Calculated properties

Ni2AgIn3 [Cmmm], Au_Ag, 1 in every 6 substituted by HISS => near-Fermi-level density of states (DOS, window half-width ≈ 0.4 eV) 0.291 states/eV per atom
Ti4CoZn3 [P4/mmm], neutral Co-on-Zn antisite (next to 8 Ti and 6 Zn), 32-atom cell by DFT-PBEsol (remark: doubtful) => near-Fermi-level density of states (DOS, window half-width ≈ 0.4 eV) 0.922 states/eV per atom, electron spin polarization in an energy window around EF 4.93 %, net magnetic moment of the simulation cell (spin only) 1.103 μB, largest local spin magnetic moment μ_spin 0.984 μB
wolframite-type magnesium molybdate, Ag_Mo, 25% Ag doping by DFT-PBEsol => net magnetic moment of the simulation cell (spin only) 1 μB, largest local spin magnetic moment μ_spin 0.348 μB
Ni3AgSn3 [Cm], (010) face, 6.1 Å slab by HISS => computed bandgap 0.0 eV
Co2AlSi2 [P-3m1], Ga substituting for Co, 1 in 12 by DFT-HSE06 => near-Fermi-level density of states (DOS, window half-width ≈ 0.4 eV) 0.145 states/eV per atom
double perovskite Sr2CoOsO6 [I4/m], (100) face, 5.5 Å slab by DFT-HSE06 (remark: doubtful: the cells may be in different spin or electronic states, so their differences needn't come from the stated change) => net magnetization 0.3 Bohr magnetons per atom
BaAgF6 [C2/m], (010) face, 11.5 Å slab by MS-PBEl (remark: doubtful: it includes the strain energy of another functional's geometry) => surface energy 0.1 J/m2
K2TiBr4I2 [C2/m], (001) face, 6.2 Å slab by HSE12 => computed bandgap 2.8 eV
AlVNb2O8 [Cm] by MVS (remark: doubtful: the gap is so narrow that the bands may be inverted) => electron effective mass 3.15 m0
ZrNb3V8 [P3m1], Va_Nb[0] (next to 4 Nb and 12 V), 36-atom supercell, elemental reference states by DFT-PBEsol => defect formation enthalpy ΔHf 5.6 eV
Co5Pt4Ni4 [I4/m], (101) surface, 10.2 Å film by PET-OMat-S (machine-learned potential) => surface energy 2.3 J/m2
Y6RhIn2 [P-62m], Vac_Y[0] (14-fold site), 27 atoms per supercell by v2-sregTM => near-Fermi-level density of states (DOS, window half-width ≈ 0.4 eV) 1.175 states/eV per atom
ScNiSn [F-43m], (110) surface, 8.6 Å film by DFT-PBEsol => surface energy 1.4 J/m2
CaGe2O5 [Pbam], Ag substituting for Ca, 1 in 4 by DFT-PBEsol => substitutional energy 7.9 eV
RuGeSi [P4/nmm] by r2SCAN+SOC => near-Fermi-level density of states (DOS, window half-width ≈ 0.2 eV) 0.266 states/eV per atom
YNi2CuGa4 [R-3m], (11-20) face, 4.1 Å slab by DFT-r2SCAN => near-Fermi-level density of states (DOS, window half-width ≈ 0.2 eV) 0.597 states/eV per atom